First-principles data

With DFT (r2SCAN), we obtain for Bi2MgTiO6 (#146) (remark: signs depend on the cell's orientation) a linear electrooptic coefficient r33 (electronic only) of 1.20 pm/V, a linear electrooptic coefficient r13 (electronic only) of 0.74 pm/V, a linear electrooptic coefficient r51 (electronic only) of 0.81 pm/V, a linear electrooptic coefficient r11 (electronic only) of 0.25 pm/V, a linear electrooptic coefficient r41 (electronic only) of 0.00 pm/V and a linear electrooptic coefficient r22 (electronic only) of -0.17 pm/V. Calculations on KCa(CO3)F (#187) with DFT (r2SCAN) yield a largest linear electro-optic coefficient of 4.05 pm/V, a max. electro-optic FOM (n³r) of 15.5 pm/V and a maximum n³r/ε with ε along the applied field of 1.76 pm/V. Calculations on mobile holes (h⁺) in Ba3Ge6O9N4 (#143) with r²SCAN + spin-orbit coupling (remark: The holes are so heavy that they may hop rather than move in bands, which the calculation assumes) yield a maximum PF/τ at 300 K of 5.7 ×10¹⁰ W/(m K² s), a maximum PF/τ at 600 K of 4.6 ×10¹⁰ W/(m K² s) and a maximum PF/τ at 900 K of 3.8 ×10¹⁰ W/(m K² s). With DFT (r2SCAN), we obtain for Sc2C (#164) (absolute temperature 600 K) a frequency at 50% cumulative lattice thermal conductivity of 105 cm-1 and a frequency at 90% cumulative lattice thermal conductivity of 190 cm-1. With DFT (r2SCAN), we obtain for Sc7BCl12 (R3) (at 300 K) a frequency at 50% cumulative lattice thermal conductivity of 45 cm-1 and a frequency at 90% cumulative lattice thermal conductivity of 99 cm-1. Calculations on Ba2CdB6O12 (#148) with DFT (r2SCAN) yield a total (electronic + ionic) dielectric constant of 7. With DFT (r2SCAN), we obtain for Ni2GaSeS2 (#1) (absolute temperature 300 K) a frequency at 50% cumulative lattice thermal conductivity of 44 cm-1 and a frequency at 90% cumulative lattice thermal conductivity of 118 cm-1. Calculations on monoclinic NdAl3(BO3)4 (#15) (absolute temperature 300 K) with DFT (r2SCAN) yield a frequency at 50% cumulative lattice thermal conductivity of 99 cm-1 and a frequency at 90% cumulative lattice thermal conductivity of 288 cm-1.